Li2TiTeO6 [Pnn2] by r²SCAN → formation energy -2.19 eV per atom
KSrFe₄P₄ [Cmmm] by r²SCAN → formation energy -0.63 eV per atom
As incorporated in Si(001) at ε = +1% under Sb exposure with Δμ(Sb) = −0.47 eV by r2SCAN → surface energy 0.779 J/m², clearing potential -1.10 eV, mean surface stress -0.117 N/m, distance to a phase boundary 0.62 eV, segregation energy -1.10 eV
BaLa₃Sb₂ [P4/nmm], (001) facet by PBE → work function 1.82 eV